Formula; Space group; System; Method; Remark; Result
TiSi₂; Cmcm; mode I cleavage on (110), C49 structure, axes a < c < b, cut between atomic planes 0.70 Å apart, with Ti outermost on both sides; r2SCAN+rVV10 on r2SCAN geometries; "not checked against measurements; r2SCAN probably overstates the clean faces' magnetism"; "relaxed W_sep (1×1 cell, total for the two surfaces) 4.38 J/m²; unrelaxed work of separation (both surfaces combined) 4.80 J/m²; maximum traction under rigid separation (estimated at the r2SCAN peak-traction opening) 29.8 GPa"
Cu; Fm-3m; cleavage through a sheet of S on Cu sites in the (100) plane, 3.92 S per nm² or 1 per 4 primitive cells of the plane, neutral cell, cut between atomic planes 1.79 Å apart; PBEsol on rescaled r2SCAN geometries; not checked against measurements; ideal work of separation to form two relaxed surfaces 2.82 J/m²
Ru; P63/mmc; cleavage through a sheet of Ge on Ru sites in the (0001) plane, 3.95 Ge per nm² or 1 per 4 primitive cells of the plane, neutral cell, cut between atomic planes 2.13 Å apart; PBEsol on rescaled r2SCAN geometries; "not checked against measurements; may be of another magnetic state"; ideal work of separation to form two relaxed surfaces 5.12 J/m²
Ir; Fm3̄m; cleavage fracture on a (111) plane decorated with Fe_Ir substitutional defects, 3.91 Fe per nm² or 1 per 4 primitive cells of the plane, neutral cell, cut between atomic planes 2.22 Å apart; DFT-r2SCAN; not checked against measurements; ideal work of separation to form two relaxed surfaces 5.11 J/m²